First-principles data

According to DFT (r2SCAN), rhombohedral Ca₃MgSc₃Se₈ (calcium magnesium scandium selenide) (#166) has a Sc–Se nearest-neighbor distance of 2.73 Å, a Mg–Se nearest-neighbor distance of 2.76 Å and a Ca–Se nearest-neighbor distance of 2.90 Å.
According to r2SCAN+rVV10, monoclinic Sr₂MgCl₆ (strontium magnesium chloride) (#14) has a Mg–Cl nearest-neighbor distance of 2.44 Å and a Sr–Cl nearest-neighbor distance of 2.90 Å.
At the DFT (r2SCAN) level, Sc2Mg2Ag2AuZn (P-4m2) shows a Mg–Ag nearest-neighbor distance of 2.88 Å, a Mg–Zn nearest-neighbor distance of 2.88 Å, a Sc–Ag nearest-neighbor distance of 2.88 Å and a Sc–Au nearest-neighbor distance of 2.88 Å.
According to r2SCAN+rVV10, TlAg3ZrTe4 (P-43m) has a Zr–Te nearest-neighbor distance of 2.73 Å, an Ag–Te nearest-neighbor distance of 2.87 Å and a Tl–Te nearest-neighbor distance of 3.13 Å.
According to DFT (r2SCAN), orthorhombic HfRuSi₂ (hafnium ruthenium silicide) (#71) has a nearest-neighbour Si–Si distance of 2.31 Å, a Ru–Si nearest-neighbor distance of 2.42 Å and a Hf–Si nearest-neighbor distance of 2.70 Å.
At the r2SCAN+rVV10 level, tetragonal La₄YTe₅ (lanthanum yttrium telluride) (#87) shows an Y–Te nearest-neighbor distance of 3.08 Å and a La–Te nearest-neighbor distance of 3.21 Å.
At the DFT (r2SCAN) level, Rh8SnGe2 (Immm) shows a Rh–Ge nearest-neighbor distance of 2.50 Å, a nearest-neighbour Rh–Rh distance of 2.65 Å and a Rh–Sn nearest-neighbor distance of 2.70 Å.
At the DFT (r2SCAN) level, triclinic NaSr₂OsO₆ (sodium strontium osmium oxide) (#2) shows an Os–O nearest-neighbor distance of 1.87 Å, a Na–O nearest-neighbor distance of 2.25 Å and a Sr–O nearest-neighbor distance of 2.50 Å.
At the r2SCAN+rVV10 level, triclinic C₉H₁₉Br₂N₃O₅Pt (#2) shows a Pt–Br nearest-neighbor distance of 2.46 Å.
According to DFT (r2SCAN), monoclinic Sr₂InGa₃ intermetallic (#8) has a nearest-neighbour Ga–Ga distance of 2.66 Å, an In–Ga nearest-neighbor distance of 2.84 Å, a Sr–Ga nearest-neighbor distance of 3.22 Å and a Sr–In nearest-neighbor distance of 3.26 Å.
According to r2SCAN+rVV10, CaSn2Sb2 (Cmcm) has a Sn–Sb nearest-neighbor distance of 3.13 Å, a nearest-neighbour Sb–Sb distance of 3.16 Å, a nearest-neighbour Sn–Sn distance of 3.16 Å and a Ca–Sb nearest-neighbor distance of 3.29 Å.
According to DFT (r2SCAN), rhombohedral Pd₃Zn₂Al₂ intermetallic (#166) has a Pd–Al nearest-neighbor distance of 2.50 Å and a Pd–Zn nearest-neighbor distance of 2.56 Å.
According to DFT (r2SCAN), orthorhombic Sc₂ZnAl₃ intermetallic (#69) has a Zn–Al nearest-neighbor distance of 2.51 Å and a Sc–Al nearest-neighbor distance of 2.99 Å.
At the r2SCAN+rVV10 level, monoclinic Br₂CdCu₂I₂ (#3) shows a Cu–Br nearest-neighbor distance of 2.47 Å, a Cu–I nearest-neighbor distance of 2.57 Å and a Cd–Br nearest-neighbor distance of 2.64 Å.
At the DFT (r2SCAN) level, La3Pd6Al2 (Im-3m) shows a Pd–Al nearest-neighbor distance of 2.63 Å and a La–Pd nearest-neighbor distance of 3.10 Å.
At the DFT (r2SCAN) level, orthorhombic Pd₄SnTe (palladium tin telluride) (#63) shows a Pd–Te nearest-neighbor distance of 2.73 Å and a Pd–Sn nearest-neighbor distance of 2.74 Å.
According to DFT (r2SCAN), monoclinic La₂RhGa intermetallic (#11) has a Rh–Ga nearest-neighbor distance of 2.72 Å and a La–Rh nearest-neighbor distance of 2.88 Å.
At the DFT (r2SCAN) level, tetragonal La₂Ag₄Ga₃Al intermetallic (#115) shows an Ag–Ga nearest-neighbor distance of 2.56 Å, an Ag–Al nearest-neighbor distance of 2.62 Å and a La–Ga nearest-neighbor distance of 3.36 Å.
At the r2SCAN+rVV10 level, monoclinic Al(OH)₂Cl·2H₂O (#15) shows an O–H nearest-neighbor distance of 0.96 Å, an Al–O nearest-neighbor distance of 1.84 Å and a H–Cl nearest-neighbor distance of 2.18 Å.
At the DFT (r2SCAN) level, trigonal Mg₆RhPt₂ intermetallic (#164) shows a Mg–Rh nearest-neighbor distance of 2.51 Å and a Mg–Pt nearest-neighbor distance of 2.66 Å.
According to DFT (r2SCAN), tetragonal ThCu₂Ge₂ (thorium copper germanide) (#139) has a Cu–Ge nearest-neighbor distance of 2.44 Å and a Th–Ge nearest-neighbor distance of 3.21 Å.
At the DFT (r2SCAN) level, monoclinic K₂ZnPd₂O₆ (potassium zinc palladium oxide) (#12) shows a Pd–O nearest-neighbor distance of 2.02 Å, a Zn–O nearest-neighbor distance of 2.10 Å and a K–O nearest-neighbor distance of 2.67 Å.
At the DFT (r2SCAN) level, Y4N2S3 (Pnnm) shows an Y–N nearest-neighbor distance of 2.23 Å and an Y–S nearest-neighbor distance of 2.79 Å.
According to DFT (r2SCAN), monoclinic La₃Mg₇Sn₄ intermetallic (#12) has a Mg–Sn nearest-neighbor distance of 2.86 Å and a La–Sn nearest-neighbor distance of 3.40 Å.